## gas-phase dissociation RhCp(vtms) → Rh(vtms) + Cp, vtms: vinyltrimethylsilane
ωB97M-V//ωB97X-D3(BJ) results
remark: not checked against measurements
BDE at 0 K: 3.48 eV

## non-crystalline Ta2O5 carrying 4.7 OH per nm² of surface, surface O atom (bonded to H and Ta, and to Zr of the adsorbate; donating an H bond to O; 1.1 Å below the adsorbate-free surface's top heavy atom) beside the adsorbed product of the step O-Zr(NMe2)3* + H2O → O-Zr(NMe2)2(OH)* + HNMe2 (earlier: Zr(NMe2)4 binds at O-H and loses NMe2 as HNMe2), coverage 0.79 per nm²
HSE06 ΔSCF on r2SCAN+rVV10 geometries results
remark: its lab check passed, but had no case like this; one small patch, and a learned potential made the glass; the surface is metastable, as it has a lower form; one NMe2 had taken a further hydrogen beforehand, which the equation doesn't show; the product may have lower forms
O 1s core ionization energy (relative to the vacuum level of the surface with no adsorbate, calibrated using one experimental peak): 536.40 eV
EB(O 1s) − EB(substrate O 1s): 1.08 eV

## MoS2 in P63/mmc, 2H polytype, in shear on (0001) along [2-1-10], other stresses relaxed
r2SCAN+rVV10 results
bond distance r_Mo–S (bond with the largest elongation, shear strain 7.9%): 2.405 Å
bond distance r_Mo–S (bond with the largest elongation, shear strain 8.8%): 2.405 Å
bond distance r_Mo–S (bond with the largest elongation, shear strain 10.5%): 2.405 Å

## uncovered amorphous HfO2 surface, recoil ejection of O from the surface, kick along the outward normal to the O atom, which has 4 O-Hf bonds to the surface and lies 2.20 Å below the highest atom, 1.19 nm² cell at 0 K, one trajectory after a recoil of 11.48 eV
r2SCAN molecular dynamics results
remark: a learned potential made the glass
restoring force F acting on the recoiling O atom at 4.64 fs: 2.57 eV/Å
restoring force F acting on the recoiling O atom at 9.56 fs: 4.19 eV/Å
restoring force F acting on the recoiling O atom at 14.14 fs: 5.06 eV/Å
restoring force F acting on the recoiling O atom at 20.7 fs: 3.90 eV/Å
restoring force F acting on the recoiling O atom at 28.84 fs: 2.00 eV/Å
restoring force F acting on the recoiling O atom at 36.77 fs: 1.62 eV/Å

## O-site vacancy in 1:1 In:Zn amorphous oxide (cation atomic ratio), mean over 6 sites with 2 In + 2 Zn around the O site
HSE results
remark: a learned potential made the glass; not checked against measurements
minimum activation energy for a single vacancy jump, charge state +2: 0.77 eV

## the gas-phase dissociative electron attachment e⁻ + Ga(MeCp)Me → Ga(MeCp) + CH3⁻
CCSD(T)//ωB97X-D3(BJ) results
remark: not checked against measurements
0 K thermochemical limit for the reaction: 0.23 eV

## the aqueous cleavage of the Ge-Si bond of GeH(SiH3)2-SiH3 (a cluster model of SiGe) by OH⁻ with N(CH3)4⁺, 3 further explicit waters, etchant at 1 mol/L, its parts already together, direct path with no adduct
ωB97M-V/C-PCM//B3LYP-D4 results
remark: this method missed its lab check; the change with temperature is unreliable; ωB97M-V's barriers for Ge and SiGe are far above those from measured etch rates
log10 of the Eyring rate constant per bond (s⁻¹) at 80 °C and 1 M preassociated etchant: -5.7

## amorphous Ga-Zn oxide (Ga:Zn = 5:1), O atom (bonded to 3 Ga at 1.89 to 1.94 Å) (the lower in coupling of 2 such), defect-free, quenched sample 6
r2SCAN with semicore states results
remark: such values missed their lab check; a learned potential made the glass
NQCC C_Q for ¹⁷O: 4.51 MHz